Q: What does Stillinger-Weber (force field) give for a freestanding sheet of WSe2 (+2% biaxial strain in its plane)?
A: The softest optical mode frequency at q = 0 (negative if unstable) is 173.9 cm-1.

Task: estimate the GGA-PBE result for a freestanding sheet of Sn2HfS5Se (+2.4% biaxial strain in its plane).
Answer: EA 5.6 eV